First-principles data

compound & space group & case & method & remark & result \\
\hline
lithium chloride & - & (10$\bar{1}$0) thin film, thickness: approx. 14 Å & DFT (PBE) & - & conduction band minimum below the vacuum level 1.70 eV \\
rhombohedral Ge1 Sb2 Se2 Te2 & R$\bar{3}$m & - & SevenNet-l3i5 (machine-learned potential) & - & softest optical mode frequency at q = 0 (negative if unstable) -79.08 cm⁻¹ \\
(001) β-GaAlO$_3$ surface & - & 5.5 Å slab & HSE06@PBE & - & conduction band minimum below the vacuum level 4.45 eV \\
SnGe & Imm2 & (010) surface, 21.5 Å film, hydrogen-capped & DFT (PBE) & - & distance between the slab's top and bottom atomic planes, not counting H 18.79 Å; minimum interatomic distance excluding H atoms 2.493 Å \\
matlockite-type SrFBr & P4/nmm & (100) surface, 6.3 Å film & revPBE & doubtful: it includes the strain energy of another functional's geometry & E$_{surf}$ 0.31 J m⁻² \\
Sc2GaAlO6 & R3 & - & MACE-MPA-0 (machine-learned potential) & - & bulk modulus K 175 GPa \\
tetragonal Co1 Ni1 Pd6 & P4/mmm & - & r2SCAN meta-GGA & - & electronic DOS in a window of about ±0.4 eV centered on the Fermi energy 1.132 states/eV per atom; spin polarization P close to the Fermi level -54.42 %; highest spin moment of any atom 2.236 μ_B \\
rhombohedral Bi1 S1 Sb3 Te5 & R3m & $\mathrm{Se_{Te}}$ (site 1 of 5), substituted fraction x = 1/20 & DFT-LDA & doubtful: it includes the strain energy of another functional's geometry & ΔE$_{sub}$ -0.16 eV \\